Simulation summary

compound, space group, case, method, remark, result
Mg2HfZn3, -, "(101)-oriented film, around 12 Å thick, {310} surface in the parent cubic setting, substitutional Li on the outermost Mg sites", optB88-vdW, -, N(E) within ~0.2 eV of E_F 0.526 states/eV per atom
Ge6SSeTe4, P3m1, "sulfur-site phosphorus, 1/4 substitution", rVV10, -, computed largest gap near E_F 0.420 eV; computed ε(lowest unoccupied) − ε(highest occupied) 0.000 eV
Ca3RhGa3Ge2, P-62m, -, HSE06, -, N(E) within ~0.2 eV of E_F 0.506 states/eV per atom
Ti4SnBiN2, P-6m2, "(11-20) surface plane, 8.0 Å thick layer", HSE12, -, E_vac − E_F 3.79 eV
Zr4CN3, P-3m1, "(11-20) surface plane, 4.8 Å thick layer", r2SCAN, -, surface formation energy 2.72 J m-2
ScTi3In3, P6_3/m, -, PBEsol, -, elastic modulus C33 170.0 GPa; elastic modulus C44 13.81 GPa; ν_VRH 0.375; longitudinal wave velocity of the polycrystalline aggregate 4.414 km/s; transverse elastic wave velocity in the polycrystal 1.974 km/s; elastic Debye temperature θ_D 246.9 K
Ba5Bi2P, P-1, "neutral bismuth antisite on the phosphorus site, cell size N_atoms = 32", rev-vdW-DF2, -, N(E) within ~0.4 eV of E_F 0.574 states/eV per atom
In4Sn, C2/m, "tin-site aluminum, 1/6 substitution", PBEsol, -, mean distance between the dopant and its 8 nearest neighbours 2.900 angstrom; relative variation of the volume per atom -1.519 %
YNbN2, Pnma, -, PBEsol, -, N(E) within ~0.4 eV of E_F 0.291 states/eV per atom
In2Ga6P7As, R3m, -, HSE06, -, computed largest gap near E_F 1.711 eV; computed ε(lowest unoccupied) − ε(highest occupied) 1.711 eV
TaMn2Ge, P4/mmm, "tantalum-site lead, 1/8 substitution", PBEsol, "doubtful: the average over energy may be far from the value at the Fermi level itself, and can even change the other way", spin polarization near E_F -51.31 %
Ni4Au2Sn7, C2/m, "(100) surface plane, 6.6 Å thick layer", HSE06, doubtful: it includes the strain energy of another functional's geometry, surface formation energy 0.93 J m-2